crystal  space group  functional  shear modulus [GPa]  Young's modulus [GPa]  observed
MoF3  R-3c  DFT-r2SCAN  19  44  -
orthorhombic LiCoSbO$_{4}$  Imma, no. 74  r2SCAN+U+rVV10  60  152  -
hexagonal B1 Co4 Tb1  #191  DFT-r2SCAN  77  200  -
Ca(BrO3)2·H2O  P21/c  DFT-r2SCAN  18  45  -
tetragonal Nb$_{5}$Sb$_{4}$ (niobium antimonide)  I4/m, no. 87  DFT-r2SCAN  51  132  -
orthorhombic Ti-Ta-W compound TiTa$_{6}$W$_{5}$  Immm, no. 71  DFT-r2SCAN  85  229  -
Li2CdI4  Pnma  r2SCAN+rVV10  9  22  -
orthorhombic Ca-Rh-Al compound CaRhAl  Pbcm, no. 57  DFT-r2SCAN  31  83  -
TiNi6Si  P4/mmm  DFT-r2SCAN  100  261  -
tetragonal Na$_{2}$CdSnS$_{4}$ (sodium cadmium tin sulfide)  I-4, no. 82  DFT-r2SCAN  9  24  -
BeSiP2  I-42d  r2SCAN+rVV10  76  183  -
tetragonal Ga$_{4}$SnAs$_{2}$Se  I-42m, no. 121  r2SCAN+rVV10  36  90  -
hexagonal RbC$_{6}$ (rubidium carbide)  P6$_{3}$/mmc, no. 194  DFT-r2SCAN  73  181  -
orthorhombic BaAg$_{2}$SnS$_{4}$ (barium silver tin sulfide)  I222, no. 23  DFT-r2SCAN  16  43  -
tetragonal iron(II) aluminate (FeAl$_{2}$O$_{4}$)  I4$_{1}$/amd, no. 141  r2SCAN+U  86  227  FeAl2O4 (hercynite, spinel, Fd-3m): shear modulus = 84.5 GPa (single crystal, 298 K)
orthorhombic CuIrO$_{4}$ (copper iridium oxide)  Cmmm, no. 65  DFT-r2SCAN  82  217  -